First-principles data

r2SCAN gives an O atom (bonded to 2 Ga and 2 Zn; 2.76 Å from the defect) at an O vacancy (charge +2; the missing O was bonded to 2 Ga and 1 Zn; nearest metals Ga at 1.7 Å, Ga at 2.0 Å, Zn at 2.3 Å, Ga at 2.6 Å and Ga at 2.7 Å) in amorphous Ga-Zn mixed oxide with a molar Ga-to-Zn ratio of 1:1 (remark: not checked against measurements; a learned potential made the glass; without the cell's charged background, about 0.2 eV higher per unit of positive charge; with the core hole its sign may differ) an initial-state O 1s binding-energy shift (relative to its element's mean in the defect-free film) of 1.28 eV and an initial-state O 1s binding-energy shift (relative to the same atom without the defect) of 0.22 eV. optB88-vdW//rev-vdW-DF2 gives the reaction Zr(CH3)2Cp2(g) + Si2H6(g) → ZrSi2(s) + CpH(g) + 7/2 C2H4(g) + H2(g) (remark: this method missed its lab check, putting depositions too far uphill) an electronic reaction energy of 1.11 eV, a reaction free energy with each gas at 1 bar (200 °C) of -1.07 eV, a reaction free energy with each gas at 1 bar (300 °C) of -1.54 eV and a reaction free energy with each gas at 1 bar (400 °C) of -2.01 eV. RPBE//rev-vdW-DF2 gives Si$_{2}$H$_{6}$(a) → SiH$_{3}$SiH$_{2}$(a) + H(a) on Rh(111) precovered with 1.3 hexafluoroacetylacetonato ligands/nm² (1.57 nm² cell, hfac: hexafluoroacetylacetonate) (remark: not checked against measurements; it may split as it lands) a reaction energy (each species adsorbed separately) of -2.25 eV. HSE06 predicts that Cl on O's site next to La on Zr's site in monoclinic ZrO2 in P21/c (charge -1, spin 1/2, on the O site with 3 Zr at a mean 2.09 Å, about C1 symmetry, nucleus: Cl with 2 Zr at 2.46 to 2.49 Å, 2 O at 2.60 to 2.67 Å and 1 La at 2.78 Å, part of the defect, 2.49 Å from the atom with the most spin) (remark: the isotropic part lacks core polarization; in a test radical the isotropic part was over 25% off the all-electron value) has a principal ³⁵Cl hyperfine value (smallest in size) of -1.91 MHz, a principal ³⁵Cl hyperfine value (middle in size) of -2.45 MHz and a principal ³⁵Cl hyperfine value (largest in size) of -3.33 MHz.